crystal, space group, functional, remark, result
Ta2Si, I4/mcm, r²SCAN, not checked against measurements, bulk Sharvin conductance per unit area in the [1-1-1] direction at 300 K 0.457 ×10¹⁵ S/m²
OsSi, Pm-3m, PBEsol on rescaled r2SCAN geometries, not checked against measurements, bulk Sharvin conductance per unit area in the [110] direction at 300 K 0.470 ×10¹⁵ S/m²
AlOs, Pm-3m, r²SCAN, not checked against measurements, bulk Sharvin conductance per unit area in the [001] direction at 300 K 1.26 ×10¹⁵ S/m²
Al₃Pt₂, P-3m1, PBEsol + non-self-consistent spin-orbit coupling on rescaled r2SCAN geometries, not checked against measurements, bulk Sharvin conductance per unit area in the [1-210] direction at 300 K 0.478 ×10¹⁵ S/m²
AlSc, Pm-3m, PBEsol on rescaled r2SCAN geometries, not checked against measurements, bulk Sharvin conductance per unit area in the [110] direction at 300 K 0.381 ×10¹⁵ S/m²
Al₃Ni₂, P-3m1, PBEsol on rescaled r2SCAN geometries, not checked against measurements, bulk Sharvin conductance per unit area in the [1-210] direction at 300 K 0.596 ×10¹⁵ S/m²
ZrSi₂, Cmcm, r²SCAN, not checked against measurements, bulk Sharvin conductance per unit area in the [001] direction at 300 K 0.374 ×10¹⁵ S/m²
Ta₂N, P-3m1, PBEsol on rescaled r2SCAN geometries, not checked against measurements, bulk Sharvin conductance per unit area in the [10-10] direction at 300 K 0.697 ×10¹⁵ S/m²
Re, P6₃/mmc, PBEsol on rescaled r2SCAN geometries, not checked against measurements, bulk Sharvin conductance per unit area in the [0001] direction at 300 K 1.54 ×10¹⁵ S/m²
Al₂Au, Fm-3m, PBEsol on rescaled r2SCAN geometries, not checked against measurements, bulk Sharvin conductance per unit area in the [100] direction at 300 K 0.742 ×10¹⁵ S/m²
IrAl₃, P6₃/mmc, PBEsol on rescaled r2SCAN geometries, not checked against measurements, bulk Sharvin conductance per unit area in the [0001] direction at 300 K 0.392 ×10¹⁵ S/m²
Al₃Ru₂, I4/mmm, r²SCAN, not checked against measurements, bulk Sharvin conductance per unit area in the [1-1-1] direction at 300 K 0.327 ×10¹⁵ S/m²